Computed values

crystal, symmetry, theory, remark, result
ZnScInS4, Imma, r2SCAN shifted to the HSE06 gap, -, computed absorption threshold measured from the band-gap energy 0.28 eV; direct absorption onset at α = 10 μm⁻¹ 3.40 eV; 589 nm absorption coefficient due to k-conserving transitions 0.00 per μm; theoretical maximum power conversion efficiency of a 0.5 μm thick solar cell from direct absorption 8.7 %
ScZr2TiO, "P4/mmm, No. 123", r2SCAN, "metallic, and in good metals electrons carry most of the heat", K/μ 1.70; longitudinal sound velocity v_L 6.31 km s⁻¹; transverse sound velocity 3.62 km s⁻¹; average acoustic velocity 4.02 km s⁻¹; T_D 459 K; minimum lattice contribution to the thermal conductivity 1.1 W/m·K
Li2Nd2Si3, "Cmcm, No. 63", r2SCAN, -, "ω_p 1.81 eV; rms band velocity at the Fermi level 4.32 ×10⁵ m/s; ρλ 70.6 ×10⁻¹⁶ Ω m²; ħω_p,min 1.42 eV; Drude plasma energy (maximum over directions) 2.01 eV; ρλ along the most favorable axis 55.7 ×10⁻¹⁶ Ω m²"
LiMnPaO5, C2/c, r2SCAN+U, -, "hole mass along an axis tilted 14° from [101] 1.6 m0; b-axis hole mass m_h,b 3.0 m0; hole mass along an axis tilted 8° from [10−1] 6.6 m0"